Simulation summary

MACE-MPA-0+D3(BJ) (machine-learned potential) run on ScSb3SeTe5 (Cm) (remark: doubtful: it relaxed to a cell whose proportions differ from the given one's by over 8%) finished: enthalpy of formation = -0.38 eV atom⁻¹
r²SCAN run on orthorhombic TaPb₂FeO₆ (Pmm2, orthorhombic) (remark: doubtful: it includes the strain energy of another functional's geometry) finished: enthalpy of formation = -2.07 eV atom⁻¹
r²SCAN run on tetragonal BeLaSbO (P4/nmm, tetragonal) (remark: doubtful: it includes the strain energy of another functional's geometry) finished: enthalpy of formation = -1.89 eV atom⁻¹
r2SCAN+rVV10 run on hexagonal BiGa₂I (P6̄m2, hexagonal) (remark: doubtful: it includes the strain energy of another functional's geometry) finished: enthalpy of formation = -0.04 eV atom⁻¹
PET-MAD-S 1.6 (machine-learned potential) run on TlGaPAs (R3m) finished: enthalpy of formation = -0.11 eV atom⁻¹
MS2 run on NaLiFe2As2 (P4mm) (remark: doubtful: it includes the strain energy of another functional's geometry) finished: enthalpy of formation = -0.29 eV atom⁻¹
PBEsol run on Zn3P2O8 (C2/c) (remark: doubtful: it includes the strain energy of another functional's geometry) finished: enthalpy of formation = -2.01 eV atom⁻¹ [experimental value: Zn3P2O8 (phase not stated): formation enthalpy -2892 kJ/mol (298 K)]
PBEsol run on hexagonal FeTi₆TeS (P6̄, hexagonal) finished: enthalpy of formation = -0.67 eV atom⁻¹
r²SCAN run on tetragonal tungsten trisulfide (WS₃) (P4/ncc, tetragonal) (remark: doubtful) finished: enthalpy of formation = -0.41 eV atom⁻¹
PBE run on trigonal ZnCuO₂ (P3m1, trigonal) finished: enthalpy of formation = -0.91 eV atom⁻¹
LAK run on hexagonal cesium telluride (Cs₂Te) (P6₃/mmc, hexagonal) (remark: doubtful: it includes the strain energy of another functional's geometry) finished: enthalpy of formation = -1.14 eV atom⁻¹ [experimental value: Cs2Te (Pnma): formation enthalpy -361.42 kJ/mol (solution calorimetry)]
PBE run on Rb5AuSb2 (R-3m) finished: enthalpy of formation = -0.45 eV atom⁻¹
vdW-DF-cx run on L12 MnPd3 (Pm-3m) (remark: doubtful: it includes the strain energy of another functional's geometry) finished: enthalpy of formation = -0.17 eV atom⁻¹
PET-MAD-S 1.6 (machine-learned potential) run on GaAlSe3 (R-3c) finished: enthalpy of formation = -0.64 eV atom⁻¹
revPBE run on monoclinic SnTaSe₄ (P2/m, monoclinic) (remark: doubtful: it includes the strain energy of another functional's geometry) finished: enthalpy of formation = -0.48 eV atom⁻¹
PBE run on ferroelectric orthorhombic hafnium oxide finished: enthalpy of formation = -3.44 eV atom⁻¹ [experimental value: HfO2 (phase not stated): formation enthalpy -1147.7 kJ/mol]